Crystal, Symmetry, Functional, Remark, Result
Hf2VPd, P4/mmm, r²SCAN, "metallic, and in good metals electrons carry most of the heat", Pugh's ratio B/G 2.76; speed of sound (longitudinal) 4.15 km s⁻¹; shear-wave speed cs 2.05 km s⁻¹; average elastic wave velocity vm 2.30 km s⁻¹; Debye temperature 262 K; minimum lattice thermal conductivity 0.67 W m⁻¹ K⁻¹
CdGa2Br2Cl2, C2/m, r²SCAN+rVV10, -, Cd-site Vzz 2.11 ×10²¹ V/m²; ηQ(Cd) 0.50; Ga-site Vzz -2.52 ×10²¹ V/m²; ηQ(Ga) 0.39; absolute value of the nuclear quadrupole coupling constant of gallium 10.4 MHz; frequency of the uppermost Ga NQR line 5.35 MHz
Sc2Zr3Rh2, C2/m, r²SCAN, -, PDOS(EF) of scandium 3d orbitals per eV per atom of Sc 1.06; PDOS(EF) of zirconium 4d orbitals per eV per atom of Zr 1.10; PDOS(EF) of rhodium 4d orbitals per eV per atom of Rh 0.37
Sc3Fe4Si4, Immm, r²SCAN, -, average QTAIM charge of Sc 1.55 e; average QTAIM charge of Fe -0.19 e; average QTAIM charge of Si -0.98 e
Cu3Si (tricopper silicide), C2/m, r²SCAN, -, ε1 at 633 nm -9.3; imaginary part of the dielectric function at 633 nm 19
Sr3Fe2VO9, P-3m1, r²SCAN+U, -, V/N 11.6 Å³/atom
MgZn3, P63/mmc, r²SCAN, -, average QTAIM charge of Mg 1.59 e; average QTAIM charge of Zn -0.53 e
Hf2FePt, P4/mmm, r²SCAN, -, mean Hf Bader volume 13.8 Å^3; mean Fe Bader volume 17.4 Å^3; mean Pt Bader volume 23.2 Å^3
Sr2Ag3Ga2, Cmcm, r²SCAN, -, unscreened intraband plasma energy 3.58 eV; lowest of the three principal unscreened plasma energies 2.97 eV; position of the lowest plasmon resonance 10.73 eV; quasi-static Q_LSPR (−ε1/ε2) at 633 nm 0.31; solar absorptance at zero transmittance 36 %; visible light transmittance of a 10 nm film 31 %
CaLaFe2O6, Pmn21, HSE, -, computed band gap 0.00 eV
TlCoGaF6, C2, r²SCAN+U, -, Weiss temperature θW -0.52 K
hexagonal BaVSe3, -, r²SCAN, -, 450 nm reflectance 28 %; 550 nm reflectance 27 %; 633 nm reflectance 23 %; 650 nm reflectance 22 %